Simulation summary

Crystal & Space group & Case & Method & Remark & Result & experiment \\
\hline
LaPbPSe & R3m, #160 & - & MACE-MPA-0+D3(BJ) (machine-learned potential) & - & G$_{H}$ 25.53 GPa; E$_{VRH}$ 65.32 GPa; elastic constant C$_{11}$ 89.27 GPa; elastic constant C$_{12}$ 27.55 GPa; elastic constant C$_{13}$ 36.64 GPa; elastic constant C$_{33}$ 66.07 GPa & - \\
Ag$_{2}$Ni$_{2}$CoRh & Cm, #8 & - & MACE-MPA-0 (machine-learned potential) & - & G$_{H}$ 49.22 GPa; E$_{VRH}$ 132.2 GPa; Poisson's ratio (Voigt–Reuss–Hill average) 0.343; polycrystalline longitudinal sound velocity 4.582 km s⁻¹; polycrystalline transverse sound velocity 2.239 km s⁻¹; θ$_{D}$ from elastic constants 311.0 K & - \\
NiCaO & P4$_{2}$/mmc, #131 & - & DFT-LDA & - & G$_{H}$ 55.32 GPa; E$_{VRH}$ 143.4 GPa; elastic constant C$_{11}$ 317.1 GPa; elastic constant C$_{12}$ 69.63 GPa; elastic constant C$_{13}$ 55.04 GPa; elastic constant C$_{33}$ 140.8 GPa & - \\
Au7Pb & Fm-3m & - & EAM (force field) & - & G$_{H}$ 17.81 GPa; E$_{VRH}$ 51.09 GPa; elastic constant C$_{11}$ 141.1 GPa; elastic constant C$_{12}$ 125.2 GPa; elastic constant C$_{44}$ 30.18 GPa; Poisson's ratio (Voigt–Reuss–Hill average) 0.435 & - \\
V$_{2}$MoBaO$_{8}$ & P-3m1, #164 & - & r2SCAN meta-GGA & - & G$_{H}$ 27.45 GPa; E$_{VRH}$ 72.89 GPa; elastic constant C$_{11}$ 135.3 GPa; elastic constant C$_{12}$ 77.64 GPa; elastic constant C$_{13}$ 37.55 GPa; elastic constant C$_{33}$ 89.73 GPa & - \\
RuZr$_{6}$C & P-1, #2 & - & MACE-MPA-0 (machine-learned potential) & - & G$_{H}$ 37.44 GPa; E$_{VRH}$ 101.4 GPa; Poisson's ratio (Voigt–Reuss–Hill average) 0.354; polycrystalline longitudinal sound velocity 4.841 km s⁻¹; polycrystalline transverse sound velocity 2.301 km s⁻¹; θ$_{D}$ from elastic constants 286.9 K & - \\
CoPt3Ni4 & P4/mmm & - & EAM (force field) & - & G$_{H}$ 54.40 GPa; E$_{VRH}$ 149.2 GPa; elastic constant C$_{11}$ 281.5 GPa; elastic constant C$_{12}$ 139.4 GPa; elastic constant C$_{13}$ 177.4 GPa; elastic constant C$_{33}$ 204.0 GPa & - \\
Fe$_{2}$CuInS$_{4}$ & I-42m, #121 & - & MACE-MPA-0 (machine-learned potential) & - & G$_{H}$ 19.58 GPa; E$_{VRH}$ 52.68 GPa; Poisson's ratio (Voigt–Reuss–Hill average) 0.345; polycrystalline longitudinal sound velocity 4.394 km s⁻¹; polycrystalline transverse sound velocity 2.136 km s⁻¹; θ$_{D}$ from elastic constants 262.2 K & - \\
SC16 aluminum arsenide & - & on the lattice of GaAs & PET-OMat-S (machine-learned potential) & - & G$_{H}$ 36.40 GPa; E$_{VRH}$ 90.89 GPa; elastic constant C$_{11}$ 108.7 GPa; elastic constant C$_{12}$ 36.02 GPa; elastic constant C$_{44}$ 36.44 GPa; Poisson's ratio (Voigt–Reuss–Hill average) 0.249 & unstrained AlAs (F-43m): shear modulus = 42.4 GPa, Young's modulus = 116 GPa, Poisson's ratio = 0.27 \\
cobalt trifluoride & Pm-3m, #221 & - & r2SCAN meta-GGA & doubtful & G$_{H}$ 45.49 GPa; E$_{VRH}$ 121.0 GPa; elastic constant C$_{11}$ 225.2 GPa; elastic constant C$_{12}$ 64.73 GPa; elastic constant C$_{44}$ 30.52 GPa; Poisson's ratio (Voigt–Reuss–Hill average) 0.330 & - \\
SnCdAg$_{2}$Se$_{2}$Te$_{2}$ & C2, #5 & - & GGA-PBEsol & - & G$_{H}$ 13.34 GPa; E$_{VRH}$ 36.59 GPa; Poisson's ratio (Voigt–Reuss–Hill average) 0.372; polycrystalline longitudinal sound velocity 3.309 km s⁻¹; polycrystalline transverse sound velocity 1.494 km s⁻¹; θ$_{D}$ from elastic constants 161.7 K & - \\
GeSn$_{2}$S$_{4}$Se$_{2}$ & C2/m, #12 & - & PET-MAD-S 1.6+D3(BJ) (machine-learned potential) & - & G$_{H}$ 18.77 GPa; E$_{VRH}$ 48.36 GPa; Poisson's ratio (Voigt–Reuss–Hill average) 0.288 & - \\